amorphous HfO2 with 6.7 OH per nm², then modified (added HCl: 5.0 per nm²), recoil ejection of HfCl3 from the surface, outward-normal kick to the whole HfCl3 group incl. shared ligands, 4 Hf-O and 1 Cl-Hf bonds to the surface, Hf 1.85 Å below the highest atom, 1.19 nm² cell, 0 K, one trajectory, 8.154 eV recoil, departing fragment = kicked atoms plus ligands that stayed on them, minus any that broke away by r²SCAN molecular dynamics (remark: may be off, as the trajectory didn't conserve energy well; a learned potential made the glass) → retarding force on the leaving fragment at 23.8 fs 5.57 eV/Å, retarding force on the leaving fragment at 50.8 fs 4.23 eV/Å, retarding force on the leaving fragment at 88.3 fs 2.12 eV/Å, retarding force on the leaving fragment at 134.8 fs 1.53 eV/Å, retarding force on the leaving fragment at 200.8 fs 0.35 eV/Å, retarding force on the leaving fragment at 274.44 fs -1.02 eV/Å